{"formula": "(100) tetragonal Al1 Ca1 Zn3 surface", "sg": "I4mm, no. 107", "case": "slab thickness = 8.3 Å", "xc": "GGA-PBEsol", "work function φ [eV]": 3.76}
{"formula": "(100) tetragonal Ca1 Ge1 Ni1 surface", "sg": "P4/nmm, no. 129", "case": "slab thickness = 6.2 Å", "xc": "SCAN+rVV10", "work function φ [eV]": 3.25}
{"formula": "Co1 Ir4", "case": "slab model of the (0001) surface, around 11 Å thick, {111} surface in the parent cubic setting, substitutional Ru on the outermost Ir sites", "xc": "r²SCAN", "work function φ [eV]": 5.16}
{"formula": "(010) orthorhombic Pd3 Te2 surface", "sg": "Ibam, no. 72", "case": "slab thickness = 10.9 Å", "xc": "r²SCAN", "work function φ [eV]": 4.69}
{"formula": "(010) orthorhombic Cr1 Mo1 surface", "sg": "Cmmm, no. 65", "case": "slab thickness = 10.7 Å", "xc": "LDA", "work function φ [eV]": 4.54}
{"formula": "(001) orthorhombic Ge1 La1 Pt2 surface", "sg": "Cmcm, no. 63", "case": "slab thickness = 12.5 Å", "xc": "r²SCAN", "work function φ [eV]": 3.48}
{"formula": "(100) tetragonal In2 Mg1 Sr2 surface", "sg": "P4/mbm, no. 127", "case": "slab thickness = 11.9 Å", "xc": "HSE", "work function φ [eV]": 2.55}
{"formula": "(001) wolframite-type ferrous molybdate surface", "case": "slab thickness = 9.8 Å", "xc": "r²SCAN", "work function φ [eV]": 5.69}
{"formula": "(110) tetragonal Gd1 Pt1 Si1 surface", "sg": "I41md, no. 109", "case": "slab thickness = 7.2 Å", "xc": "GGA-PBEsol", "work function φ [eV]": 3.86}
{"formula": "(010) monoclinic Ca2 In1 Zn3 surface", "sg": "Cm, no. 8", "case": "slab thickness = 4.5 Å", "xc": "r2SCAN+D3(BJ)-ATM", "work function φ [eV]": 3.30}
{"formula": "(001) orthorhombic B3 Nb2 surface", "sg": "Cmcm, no. 63", "case": "slab thickness = 4.7 Å", "xc": "r²SCAN", "work function φ [eV]": 4.41}
{"formula": "(110) monoclinic Co1 Sc5 surface", "sg": "C2/m, no. 12", "case": "slab thickness = 12.4 Å", "xc": "r²SCAN", "work function φ [eV]": 2.88}